Computed values

r²SCAN predicts that tetragonal BaMgPt (P4/nmm) has a magnetic moment per atom of 0.00 μB/atom.

r²SCAN-D4 geometry with van der Waals radii predicts that the ZrF6-pillared Ni(pyrazine)2 framework at a strain of +2% has a free diameter of the channel bottleneck of 3.16 angstrom.

r²SCAN predicts that In2O3: In2O3 with 1 N and 2 H added, in charge state −1, structure fe9f9b has an energy relative to the initial configuration of -1.92 eV.

r²SCAN predicts that tetragonal Pr2Co2B2Cl (P-4m2) has a ρ_calc of 6.18 g/cm3 and a total density of states (TDOS) at EF of 0.423 per eV per atom.

VASP (HSE06) predicts that the NV⁻ defect with three cap-site Si atoms in diamond has a D value of 2927 MHz, a non-axial zero-field splitting parameter E of 1.79 MHz, a ¹³C Fermi contact term at C1 of 102 MHz and a carbon-13 dipolar hyperfine constant b at the C1 site of 28.2 MHz.

r²SCAN gives Na2MgZnH6 (R-3) a volume of 10.3 A^3/atom.

r²SCAN gives the monoclinic HfZr2 (2 0 1) surface (Cm) a surface energy γ of 2.09 J m⁻².

r²SCAN+rVV10 gives monoclinic Sr2ThC6 (P2_1/c) a ρ_calc of 4.97 g/cm3, a decomposition energy ΔEd (compound minus competing phases) of 16 meV atom⁻¹, a cohesive energy of 6.49 eV per atom and a total density of states (TDOS) at EF of 0.18 per eV per atom.